Computed values

| Compound | Space group | System | Method | Remark | Surface energy [J/m2] |
|---|---|---|---|---|---|
| BaMgAu<sub>2</sub>Zn<sub>2</sub> | P-3m1, trigonal | (10-10) facet, 7.8 Å film | r²SCAN | - | 0.8 |
| Zr<sub>3</sub>Pt<sub>2</sub>PdZn<sub>3</sub> | P-62m, hexagonal | (10-10) facet, 6.2 Å film | SOGGA | doubtful: it includes the strain energy of another functional's geometry | 2.3 |
| MoCr | Fd-3m | (110) surface, 8.5 Å film | PET-OMat-S+D3(BJ) (machine-learned potential) | - | 3.7 |
| Pd8AuSn2 | C2/m | (100) surface, 13.3 Å film | r²SCAN | - | 1.4 |
| LaPtAlSi<sub>2</sub> | I4mm, tetragonal | (100) facet, 8.7 Å film | r²SCAN | - | 1.1 |
| RaAgPoF | P4/nmm, tetragonal | (100) facet, 4.7 Å film | PET-MAD-S 1.6 (machine-learned potential) | - | 0.5 |
| Nb3Al2 | P4/mbm | (100) surface, 17.4 Å film | HSE | doubtful: it includes the strain energy of another functional's geometry | 2.8 |
| Ta<sub>3</sub>WMo | C2/m, monoclinic | (100) facet, 13.1 Å film | r²SCAN+SOC | doubtful: it includes the strain energy of another functional's geometry | 3.2 |
| YTaN<sub>2</sub> | P6<sub>3</sub>/mmc, hexagonal | (11-20) facet, 6.3 Å film | GGA-PBEsol | - | 2.5 |
| Hf<sub>2</sub>ZrN | Pnna, orthorhombic | (110) facet, 9.4 Å film | GGA-PBEsol | - | 2.3 |
| Zr3Mn3Ge2Si | P-62m | (10-10) surface, 11.3 Å film | GGA-PBEsol | - | 2.3 |
| Fe2Ni5 | C2/c | (001) surface, 12.7 Å film | EAM (force field) | - | 2.0 |